Calculated properties

## the transition state of the gas-phase oxidative addition Mo(CO)5 + HCl → MoHCl(CO)5, singlet path
ωB97X-D3(BJ) results
Cl-H distance (breaking bond): 1.74 angstrom
order of the breaking chlorine-hydrogen bond from Mayer analysis: 0.31
length of the forming Mo–Cl bond: 2.54 angstrom
Mayer bond order of the forming Mo-Cl bond: 0.68
length of the forming Mo–H bond: 1.74 angstrom
Mayer bond order of the forming Mo-H bond: 0.49

## Si₀.₅Ge₀.₅(100)-(2×1) slab whose dimer atoms each carry one H, O atom (in O3Ru; bonded to Ru; one of 2 alike) of reacted RuO4 (split into O3Ru (on Ge and Si) and O (on Si)), surface coverage 0.82 nm⁻²
r2SCAN on r2SCAN+rVV10 geometries results
remark: one random arrangement of the alloy; other products may be lower; less sure, as electrons probably drifted into a level that the hole pulls down
Bader charge on O in the core-hole state, including the charge of the hole: -0.54 e
gain in QTAIM electron population of the adsorbate due to the core hole (exaggerates the charge transfer): 0.72

## tetragonal polymorph of Hf₀.₅Zr₀.₅O₂ (P42/nmc) with titanium replacing 6.25% of the host cations, polar-phase (111) in-plane lattice, ε∥ = -1%, this phase in its lowest-energy epitaxial orientation, single quasirandom Hf₁₅Zr₁₅Ti₂O₆₄ supercell
r2SCAN+rVV10 results
remark: this method missed its lab check; the tetragonal cell is distorted, and is tetragonal only on average
mean strain-clamped static permittivity, electronic plus ionic: 37.6
static κ normal to the film at fixed strain, fourfold axis about 55° off the film normal: 29.8
smallest eigenvalue of the static εr tensor at zero strain change: 19.4
intermediate principal component of the static permittivity tensor (clamped): 33.6
highest principal static k value at fixed strain: 59.8

## gaseous AlH3(C2H4), name: (ethylene)trihydridoaluminium
B2GP-PLYP-D3(BJ)//ωB97X-D3(BJ) results
remark: not checked against measurements
IP_vert: 10.44 eV
adiabatic ionisation energy to the rearranged cation: 7.61 eV
EA_adiab: 0.68 eV
E(neutral) − E(anion) at the anion's equilibrium geometry: 2.01 eV

## hydrogenated amorphous silicon carbon nitride (SiCN:H) with 21 at.% H (model composition Si₄₆N₃₂C₂₆H₂₈), one He atom, at rest in the lowest-energy site of one cell, centered 2.37 Å from the nearest atom of the pristine glass, shortest contact He–H 2.39 Å
r2SCAN+rVV10 results
remark: the glass is a bond-switching model
Bader topological charge of He: -0.02 e
displacement of the most displaced atom of the amorphous host: 0.02 angstrom
ΔE_strain of the amorphous host: 0.00 eV

## hydrogenated amorphous silicon carbon nitride (SiCN:H) with 39 at.% H (model composition Si₃₆N₂₂C₂₈H₅₄), one NH3 molecule, at one supercell's bottleneck, with a closest N–H contact of 2.02 Å and its centre 1.9 Å from the nearest atom of the empty host
PBE0-D3(BJ) on r2SCAN+rVV10 geometries results
remark: not checked against measurements; the glass is a bond-switching model
activation energy for permeation, from the gas phase to the top of the easiest path through the glass: 0.17 eV
diffusion barrier (highest point on the lowest-barrier path through the glass, relative to the lowest-energy site): 0.77 eV

## N occupying the oxygen site in underdense a-InGaZnO₄ (ρ = 4.75 g cm⁻³), threefold O site in the pristine host with Ga at 1.82 Å and In at 2.07 and 2.17 Å, EF = EC, ½N₂ and ½O₂ as references
r²SCAN results
remark: a learned potential made the glass; not checked against measurements, and a related check on crystals missed; one site in one model
defect formation energy E^f[X^q] for q = +1: 6.18 eV
defect formation energy E^f[X^q] for q = -1: 4.49 eV

## bond-scission step SiH₃N(C(CH₃)(NCH(CH₃)₂))(CH(CH₃)₂)(ad) → H(ad) + SiH₂N(C(CH₃)(NCH(CH₃)₂))(CH(CH₃)₂)(ad) on the Si-terminated (111) facet of CoSi₂
RPBE//rev-vdW-DF2 results
transition-state energy relative to the gas-phase reactant: 1.43 eV

## Ni(CH3CH(CH3)NCHCHNC(CH3)CH3)(iPr-dad) adsorbed on Ni(111), iPr-dad: 1,4-diisopropyl-1,4-diazabutadiene
RPBE//rev-vdW-DF2 results
remark: the same calculation in rev-vdW-DF2 missed its lab check
formation energy (reference phases: Ni(s), CH₄(g), NH₃(g), H₂(g)): 20.55 eV

## amorphous ternary oxide containing indium and zinc in a mole ratio of 1 to 3, Zn atom (neighbours O at 1.94, 1.98, 1.99 and 2.08 Å; nearest metal Zn at 2.69 Å), defect-free quenched configuration #4
LAK ΔSCF on r2SCAN geometries results
remark: not checked against measurements; a learned potential made the glass
zinc 2p core-level binding energy minus its mean value in the film without defects: -0.15 eV

## otherwise H-passivated Ge(110) surface, reaction AsH3(g) → AsH2* + H* (dissociative adsorption) at two bonded surface atoms (bare Ge and bare Ge), surface supercell of 1.36 nm²
HSE06-D3(BJ)//r2SCAN+rVV10 with a CCSD(T) cluster correction results
remark: r2SCAN+rVV10 missed its lab check on barriers
Ea from the adsorbed state: 0.85 eV
ETS − E(separated reactants): 0.12 eV
Ea,rev: 2.07 eV

## amorphous Si₃N₄ surface with 4.3 NH₂ nm⁻² and 4.3 NH nm⁻², reaction N-H* + MoOF4 → N-MoOF3* + HF, supercell area of 1.16 nm²
HSE06-D3(BJ)//r2SCAN+rVV10 results
remark: not checked against measurements; its edge-sharing tetrahedra may be unusually reactive; one patch of a glass that a learned potential made; the slab has a lower form
E(adsorbed products) − E(separated reactants): -1.19 eV
reaction energy from the separated reactants to the separated products: -0.65 eV
ΔEr for non-interacting reactants going to non-interacting products, with the surface annealed: -0.81 eV
reaction energy for desorption of the gaseous product: 0.54 eV

## adsorbate-free In₀.₅Ga₀.₅As(001)-β2(2×4), reaction 2 As (top layer) → As2(g) + a dimer vacancy (desorption of a group V dimer) at the two atoms of one dimer (bare As and bare As), for a top dimer in a 2.75 nm² periodic cell
rev-vdW-DF2//r2SCAN+rVV10 results
remark: not checked against measurements; for the first to leave a perfect terrace; one random arrangement of the alloy
reaction energy with products at infinite separation: 2.81 eV

## Au adatom on freestanding h-BN (monolayer) with a Stone-Wales bond-rotation defect, relaxed adsorption geometry, approach from above, periodic sheet of 72 atoms
HSE06+rVV10 on r2SCAN+rVV10 geometries results
remark: the atom heals the defect
HOMO energy referenced to vacuum at the atom-bearing face: -4.97 eV
lowest unoccupied level relative to vacuum on the atom side: -3.33 eV

## zircon-type HfSiO₄, V_{O}-N_{O} complex, charge +2, spin 1/2, about Cs symmetry, nucleus: Hf with 6 O at 2.00 to 2.21 Å and 1 N at 2.26 Å, 2.26 Å from the atom with the most spin
PBEsol on HSE06 geometries results
atomic spin population (Voronoi partitioning): -0.012 electrons

## Cl on O's site in amorphous In-Ga oxide (In:Ga = 3:1), at an O site originally bonded to Ga at 1.84 Å, Ga at 1.88 Å, In at 2.18 Å
HISS results
remark: a learned potential made the glass; not checked against measurements; one site in one model; the ion has left its site, so it's more like an interstitial near a neutral vacancy
(+1/-1) transition level below the conduction band: -0.47 eV